Compound & Space group & Case & measured & Functional & Remark & Result \\
\hline
CoRu$_5$Sn$_6$ & C2/m, no. 12 & - & - & r2SCAN & - & E$_f$ -0.04 eV/atom \\
Li$_6$PO$_5$I & F$\bar{4}$3m, no. 216 & - & - & rSCAN & - & mean atomic volume 11.3 Å³ per atom \\
TlSnBi & R3m, no. 160 & - & - & PBEsol & - & E$_f$ 0.04 eV/atom \\
Ta3SBr7 & Cm & - & - & rev-vdW-DF2 & - & reflectance at 589 nm 24.98 %; real part of the complex refractive index at 589 nm 2.937; absorption index k at 589 nm 0.399; real part of the complex refractive index at 193 nm 2.591; absorption index k at 193 nm 1.680 \\
CrGa2S4 & P-3m1 & - & CrGa2S4 (spinel, Fd-3m): density = 4.31 g/cm³ (X-ray density) & rVV10 & - & a-axis length 3.721 Å; cell parameter along the c axis 12.15 Å; crystallographic density D$_x$ 3.644 g cm⁻³; nearest-neighbor distance averaged over all atoms 2.349 Å \\
Au6CdSb & Pmm2 & - & - & PET-OMat-S (machine-learned potential) & - & E$_f$ -0.06 eV/atom \\
CdBeZn$_2$S$_4$ & I$\bar{4}$2m, no. 121 & - & - & r2SCAN & - & absorption edge at α = 10 μm⁻¹ 4.112 eV; reflectance at 589 nm 18.09 %; real part of the complex refractive index at 589 nm 2.481; absorption index k at 589 nm 0.000; real part of the complex refractive index at 193 nm 3.012; absorption index k at 193 nm 1.751 \\
Mn$_3$Co & P6$_3$/mmc, no. 194 & - & - & LDA & - & theoretical energy band gap 0.00 eV \\
Nb$_6$FeAl$_2$ & P$\bar{6}$2m, no. 189 & - & - & HSE06 & - & E$_f$ -0.07 eV/atom \\
LaAlP2O6 & R-3m & at 15 GPa & - & r2SCAN+D4 & - & mean atomic volume 10.5 Å³ per atom \\
LaPt$_4$ZnGa$_2$ & R$\bar{3}$m, no. 166 & - & - & PET-OMat-S (machine-learned potential) & - & Voigt–Reuss–Hill shear modulus 37.50 GPa; Young's modulus (Voigt–Reuss–Hill average) 102.3 GPa; C$_{11}$ 195.6 GPa; C$_{12}$ 129.7 GPa; C$_{13}$ 85.21 GPa; C$_{33}$ 158.0 GPa \\
stannite-type copper cadmium tin selenide & - & - & a = 5.814, c = 11.47 Å (stannite, 300 K), density = 5.77 g/cm³ (tetragonal, calculated from lattice parameters, X-ray) & r2SCAN & - & a-axis length 5.856 Å; cell parameter along the c axis 11.47 Å; crystallographic density D$_x$ 5.691 g cm⁻³; nearest-neighbor distance averaged over all atoms 2.473 Å; shortest Cu–X distance (X in the first shell) 2.422 Å; longest Cu bond length in the first coordination shell 2.422 Å \\
Ni$_2$CuAl$_6$ & Immm, no. 71 & - & - & MACE-MPA-0 (machine-learned potential) & - & wavenumber of the lowest-lying optical phonon at the Brillouin zone centre (negative if imaginary) 126.4 cm⁻¹ \\
Nb$_3$Si$_2$ & P4/mbm, no. 127 & -2% biaxial strain in the (110) plane & - & LDA & - & DOS within ~0.2 eV of E$_F$ 0.707 states/eV per atom \\
HfTa3 & Fm-3m & - & - & PBEsol & - & mean atomic volume 18.4 Å³ per atom \\
BaVI4 & P2/m & spins up-up-down & - & TPSSh & - & maximum site-projected spin moment 2.652 Bohr magnetons; energy with respect to the calculation started from parallel spins -0.410 meV per V atom \\
Ru$_3$PtPdNi$_7$ & Fmmm, no. 69 & - & - & r2SCAN & - & mean atomic volume 12.0 Å³ per atom \\
TaNbTi$_4$Mo$_2$ & P$\bar{4}$m2, no. 115 & - & - & PET-OMat-S (machine-learned potential) & - & wavenumber of the lowest-lying optical phonon at the Brillouin zone centre (negative if imaginary) 87.79 cm⁻¹ \\
Ag2Sn3 & P63/mmc & - & - & PBEsol & - & DOS within ~0.2 eV of E$_F$ 0.446 states/eV per atom \\
SnClI & Pnma, no. 62 & -0.5% uniaxial strain along [010] & - & LAK & - & theoretical smallest valence-to-conduction band gap at the same k-point 2.936 eV \\
UWN$_4$ & P4/mmm, no. 123 & +1% biaxial strain in the (001) plane & - & HSE12 & - & mean atomic volume 10.8 Å³ per atom \\
Sn$_2$In$_2$Te$_5$ & P3m1, no. 156 & P3m1 order with 21% unlike pairs & - & rMS-RPBEl & - & DOS within ~0.4 eV of E$_F$ 0.362 states/eV per atom \\
GeTa$_4$C$_4$Sn & I$\bar{4}$, no. 82 & - & - & LDA & doubtful: it includes the strain energy of another functional's geometry & E$_f$ 0.46 eV/atom \\
Co$_3$AgSn$_3$ & Cm, no. 8 & - & - & PBEsol & - & DOS within ~0.2 eV of E$_F$ 0.978 states/eV per atom; spin polarization around the Fermi energy -14.49 %; maximum site-projected spin moment 0.590 Bohr magnetons \\